Simulation summary

compound  space group  system  method  remark  result  measured
Si2GeSn  P-4m2  -1.5% biaxial strain in the (001) plane  DFT-LDA  doubtful: the gap is so narrow that the bands may be crossed or inverted  calculated band gap 0.1 eV  -
InAgTi2O6  I-42m, #121  -  revTPSS  -  hole mass (harmonic mean over directions) 2.121 m_e  -
Cd7S6Se  R3m, #160  -  MS2  -  calculated smallest direct gap 0.998 eV  -
NbMoCo6  P-6m2, #187  -  r2SCAN meta-GGA  -  volume 11 Å³ per atom  -
WHfS3Te  P3m1  -  r2SCAN+D3(BJ)  -  formation energy -0.9 eV per atom  -
ordered Al0.75Ga0.25As  P-43m, #215  -  r2SCAN meta-GGA  -  calculated smallest direct gap 1.698 eV  Al0.75Ga0.25As (alloy, F-43m): smallest direct gap = 2.42 eV (300 K, Schottky barrier photoresponse)
Ti3VO8  C2/m, #12  -  PW91+U  -  magnetic moment 0.1 μB per atom  -
ZrSi3O8  P-4m2  -3% biaxial strain in the (001) plane  DFT (PBEsol)  -  volume 20 Å³ per atom  -
ordered SnS0.5Te0.25Se0.25  Pm, #6  -  PET-OMAD-S (machine-learned potential)  doubtful: it includes the strain energy of another functional's geometry  formation energy -0.4 eV per atom  -
Nb3Ru2Al7  Fmmm  -1.5% biaxial strain in the (100) plane  LDA+SOC  -  density of states within about 0.4 eV of the Fermi level 0.702 states/eV per atom  -
SnHgSeTe  Pm  -  vdW-DF  doubtful: the k-mesh, or the interpolation on it, may be too coarse  density of states within about 0.2 eV of the Fermi level 0.361 states/eV per atom  -
YCd2Si2  P-3m1, #164  -  r2SCAN meta-GGA  doubtful: it includes the strain energy of another functional's geometry  formation energy -0.2 eV per atom  -
Pb4C3Ge  P-4m2, #115  (001)-plane biaxial strain: +3%, cell clamped out of plane  DFT (PBEsol)  -  mean in-plane stress, positive in tension 4.166 GPa  -
WP2  Cmc21, #36  sheared by +2.25% between the [100] and [010] axes  DFT (PBEsol)  -  density of states within about 0.2 eV of the Fermi level 0.180 states/eV per atom; energy relative to the unstrained cell 3.091 meV/atom; shear stress 3.043 GPa  -
CoAl4  I4/m, #87  +1.6% uniaxial deformation along [001], cell otherwise fixed  EAM (force field)  -  energy relative to the unstrained cell 1.764 meV/atom; uniaxial stress, positive in tension 2.258 GPa  -
IrInBi  F-43m  -  r2SCAN meta-GGA  -  density 12.34 g/cm³; mean distance to the nearest neighbour 2.826 Å; lattice constant a 6.525 Å; mean distance from the Bi site to its 4 nearest neighbours 2.826 Å  -